Q: What does r2SCAN with semicore states give for an In atom (bonded to 6 O at 2.10 to 2.24 Å) in a-InGaO (In:Ga = 2:1) (melt-quench model no. 1, without defects) (remark: such values missed their lab check, which had only other elements; a learned potential made the glass; the sign means little, as η is near 1)?
A: The QCC C_Q for In-115 is -127 MHz.

Q: What does DD-RSH-CAM give for the point defect Br_O in α-quartz silicon dioxide (remark: a charge may not be stable; this method missed its lab check on levels)?
A: The no-phonon line energy for hole trapping by the defect in charge state 0 is 7.55 eV, the d_FC (hole capture, initial charge state 0) is 3.22 eV, the mean phonon energy ħω for hole capture at q = 0 is 63 meV, the lower-bound estimate of the Huang–Rhys parameter S for hole trapping in charge state 0 is 51.4, the classical energy barrier for hole capture by multiphonon emission at charge 0 is 1.46 eV and the luminescence band maximum for radiative capture of a hole by the defect with charge 0 is 4.33 eV.

Q: What does PBEsol on HSE06 geometries give for a vacancy of O in θ-Al2O3 (space group C2/m) (charge +1, spin 1/2, on the O site with 3 Al at a mean 1.83 Å, about Cs symmetry, nucleus: Al with 5 O at 1.84 to 1.97 Å, 3.43 Å from the atom with the most spin, mean of 2 alike) (remark: this charge is never the stable one; the isotropic part lacks core polarization)?
A: The isotropic ²⁷Al HFCC is 54.3 MHz and the ²⁷Al anisotropic hyperfine constant b (A∥ = a + 2b) is 6.08 MHz.

Task: estimate the RPBE result for Cu_ad on fcc Cu(110) (ideal bulk-truncated surface) (remark: not checked against measurements).
Answer: formation energy relative to the bulk 0.30 eV

Task: estimate the PBEsol (partly with r2SCAN force constants) + T-matrix result for Nb on C's site in 4H-SiC (space group P63mc) (4H polytype, quasi-cubic (k) C site, charge +1, Nb relaxed off the site) (remark: not checked against measurements; the defect's scattering is probably a little low; a weak resonance can come from the cell's size; from a small supercell, whose images affect the defect strongly).
Answer: frequency of resonant phonon scattering 3.8 THz

Task: estimate the r2SCAN+rVV10 result for the removal of one surface atom as NF3(g) on TiN (100) surface, bare before adsorption, with 16.8 × 10¹⁴ F atoms/cm² adsorbed (in-plane supercell area: 0.71 nm2) (remark: not checked against measurements; a rebuilt layer, which a real surface needn't reach; an upper bound; the slab may be too thin).
Answer: removal energy at the easiest site found, with any ligands taken from the surface 15.90 eV

Q: What does ωB97M-V//ωB97X-D3(BJ) give for the gas-phase dissociative electron attachment e⁻ + SnMeCl2 → SnCl2⁻ + CH3 (remark: not checked against measurements)?
A: The thermodynamic threshold energy at 0 K is -0.62 eV.

Task: estimate the ωB97M-V/SMD//B3LYP-D4 with no outer waters result for the dication [Fe(H₂PO₂)(H₂O)₅]²⁺ in water (octahedral, sextet, ligand bound by 1 O; ligand, in any protonation state: hypophosphite).
Answer: HOMO level -10.982 eV, LUMO energy level (E_LUMO, potentially a diffuse state) -2.105 eV, continuum solvation free energy ΔG_solv -967.7 kJ/mol and magnitude of the dipole moment with the center of mass as origin 16.16 D

Task: estimate the rev-vdW-DF2 result for SiO adsorbed on the Ru(101̄1) surface (remark: this method missed its lab check on binding energies).
Answer: free energy of adsorption with harmonic vibrational contributions at 200 °C and 10 Pa -2.24 eV, free energy of adsorption with harmonic vibrational contributions at 300 °C and 10 Pa -1.99 eV and free energy of adsorption with harmonic vibrational contributions at 400 °C and 10 Pa -1.74 eV

Task: estimate the r2SCAN+rVV10 result for layered hexagonal GaN doped with 16.7 cat% Lu, held flat (+2% biaxial strain relative to the wurtzite phase's (0001) plane, one Ga₄₀Lu₈N₄₈ SQS cell).
Answer: average Bader charge per Ga atom 1.68 e, average Bader charge per Lu atom 1.96 e and average Bader charge per N atom -1.72 e

Q: What does r2SCAN ΔSCF on r2SCAN+rVV10 geometries give for a C atom (bonded to H and 2 C, and to Ir of the surface) of intact adsorbed hexafluoroacetylacetone (enol) on clean Ir(111) surface (coverage 0.98 × 10¹⁴ cm⁻²) (remark: not checked against measurements)?
A: The core-level C 1s binding-energy shift (relative to C bonded to H and 2 C in gaseous Hhfac, after adding the adsorbate-free surface's work function) is -1.87 eV, the initial-state part of the C 1s shift (relative to C bonded to H and 2 C in gaseous Hhfac, after adding the adsorbate-free surface's work function) is 1.12 eV and the final-state (screening) part of the C 1s shift (relative to C bonded to H and 2 C in gaseous Hhfac, after adding the adsorbate-free surface's work function) is -2.99 eV.

Q: What does RPBE//r2SCAN+rVV10 give for the etch step (*Si)SiH(OH)2 + HCl(g) → *SiH + SiHCl(OH)2(g) (HCl breaking the last Si-Si back bond) on H-Si(111) surface with each top Si atom singly terminated (lateral cell size: 1.15 nm²) (remark: r2SCAN+rVV10 missed its lab check on barriers)?
A: The reaction barrier measured from the adsorbed initial state is 1.50 eV, the energy of the transition state with respect to the infinitely separated reactants is 1.44 eV and the reverse activation barrier with respect to the adsorbed final state is 2.44 eV.

Q: What does r2SCAN meta-GGA give for interstitial O₂ in low-density a-InGaZnO₄ (5.24 g/cm³) (void-adjacent site average) (remark: a learned potential made the glass; not checked against measurements, and a related check on crystals missed)?
A: The U_eff is -0.07 eV.

Q: What does RPBE//rev-vdW-DF2 give for NH₂/PtSi(011), Si-terminated, axes b < a < c (remark: the same calculation in rev-vdW-DF2 missed its lab check)?
A: The formation energy with NH₃(g) and H₂(g) as reference states is -0.84 eV.

Task: estimate the LAK + Boltzmann transport result for Al-terminated CsCl-type IrAl(111) with a flat, clean surface (primitive surface cell) (remark: the same calculation in r2SCAN missed its lab check on pure metals).
Answer: drift-momentum loss fraction 1 − p on electron scattering (specular = 0) 0.695, surface-scattering contribution to the resistivity–thickness product per surface, thick-film limit 33.95 μΩ cm nm, pre-relaxation diffuseness 1 - p of electron scattering (0 if perfectly specular) 0.697 and dρ/d(1/t) per surface in the thick-film limit for specularity parameter p = 0 48.85 μΩ cm nm

Q: What does r2SCAN meta-GGA give for an O atom (bonded to 2 In, 1 Ga and 1 Zn; 3.51 Å from the defect) at interstitial H (charge -1; as a hydroxyl; nearest metals In at 2.3 Å, Zn at 2.4 Å, In at 2.6 Å, In at 2.7 Å and In at 3.4 Å) in amorphous In-Ga-Zn oxide (In:Ga:Zn = 4:1:1) (remark: not checked against measurements; a learned potential made the glass; it may ionize in a larger cell; metals trap two of the electrons, and in HSE06 such forms are almost never as stable as charge +1; includes a lasting rearrangement of the glass; without the cell's charged background, about 0.2 eV higher per unit of positive charge; with the core hole its sign may differ)?
A: The initial-state O 1s core-level binding energy shift relative to the O average in the defect-free film is 0.06 eV and the initial-state ΔBE(O 1s) vs. the same atom without the defect is -0.30 eV.

Q: What does GGA-PBEsol give for a free-standing 1.8 nm thick (111) film of Co (space group Fm-3m) (9 atomic layers) (remark: this method missed its lab check on elements' work functions)?
A: The WF is 5.17 eV.

Task: estimate the PBEsol on r2SCAN geometries result for [100](011) slip in tungsten disilicide (space group I4/mmm) (slip between atomic layers 0.99 Å apart, 2% in-plane biaxial compression) (remark: not checked against measurements).
Answer: unstable stacking fault energy γ_usf with relaxation only normal to the slip plane 2288 mJ/m²

Q: What does r2SCAN+rVV10 give for an orthorhombic (Pca2_1) HfO₂(001) ferroelectric capacitor with N-terminated TaN(111) electrodes at zero bias (8 cation planes thick, rocksalt TaN coherently strained to the film, sharp interfaces, no domain walls, polarization with respect to cubic fluorite, plane number increasing across the film in the polarization direction) (remark: not checked against measurements; an electrode reconstructed)?
A: The electronic density of states D(E_F) in cation layer 7 is 0.0023 per eV per cation and the electronic density of states D(E_F) in cation layer 8 is 0.030 per eV per cation.

Task: estimate the scalar-relativistic Hartree-Fock result for an isolated pair of neutral Rb and Os atoms (lowest electronic state found, relative to the separate atoms) (remark: not checked against measurements; lacks spin-orbit coupling, which matters here).
Answer: interaction energy at a separation of 1.8 Å 9.867 eV, interaction energy at a separation of 2 Å 5.243 eV, interaction energy at a separation of 2.2 Å 2.997 eV, interaction energy at a separation of 2.4 Å 1.790 eV and interaction energy at a separation of 2.6 Å 1.085 eV

Q: What does PBEsol ΔSCF on r2SCAN+rVV10 geometries give for an N atom (in C3H8N; bonded to 2 C, and to Ge of the surface) of the adsorbed product of the step Hf(NEtMe)4 → Hf(NEtMe)3* + NEtMe* on bare Ge(100) p(2×2) surface with tilted dimers (coverage 0.78 × 10¹⁴ cm⁻²) (remark: not checked against measurements; the product may have lower forms)?
A: The N 1s core-level shift relative to N bonded to 2 C and one Hf in gas-phase Hf(NEtMe)4 is -0.39 eV.

Q: What does RPBE//rev-vdW-DF2 give for the loss of one H atom from adsorbed CHCHCHC to the W(110) surface, leaving CCHCHC* and H*?
A: The energy barrier for the surface reaction from the adsorbed initial state is 0.67 eV.

Q: What does r2SCAN-D4//ωB97X-D3(BJ) give for the gas-phase dissociative ionization e⁻ + SiH3(OtBu) → SiH2(OtBu)⁺ + H + 2 e⁻ (remark: not checked against measurements)?
A: The thermodynamic threshold energy at 0 K is 10.49 eV.

Task: estimate the HSE06 + Boltzmann transport with a constant mean free path result for ζ-Fe2N-type divanadium carbide (r2SCAN-relaxed structure, a < c < b) (remark: the same calculation in r2SCAN missed its lab check).
Answer: ordinary Hall coefficient R_0 at 295 K in a weak field parallel to a (negative for electron-like carriers) 9.64 ×10⁻¹⁰ m³/C, weak-field ordinary Hall coefficient at 295 K with the magnetic field along the b axis 2.94 ×10⁻¹⁰ m³/C, low-field ordinary Hall coefficient R_H at 295 K for B ∥ c 5.99 ×10⁻¹⁰ m³/C and directionally averaged low-field Hall coefficient R_0 at T = 295 K 6.19 ×10⁻¹⁰ m³/C